First-principles data

According to r2SCAN, Th2N2Se in P-3m1 has an electron band mass of 0.62 m_0. According to r2SCAN, ClO3TiY in P4/nmm has an E_f of -3.20 eV per atom. At the r2SCAN level, Nb2Se3 in P2_1/m shows a width of the photon-energy interval showing hyperbolic behaviour of 0.00 eV, a CIELAB chroma of 1, a CIELAB lightness of 68, an a* of 1, a b* (yellowness/blueness) of 0.00 and a lowest of the three principal plasma energies of 1.23 eV. According to PBEsol, In2SrTl2 in I4/mmm has a crystallographic density Dx of 8.02 g/cm3 and a Fermi-level density of states of 0.42 per eV per atom. At the r2SCAN level, La2Yb in Immm shows an E_f of 0.03 eV per atom. At the HSE06 level, CdCsP in P-6m2 shows a calculated smallest direct gap of 0.99 eV, a crystallographic density Dx of 4.66 g/cm3 and an E_hull (compound itself excluded from the hull) of 13 meV/atom. At the r2SCAN level, LaOsH6 in R-3m shows an E_f of -0.25 eV per atom. At the r2SCAN+rVV10 level, Br3LiSn in R3c shows a mean atomic volume of 28.8 Å^3/atom.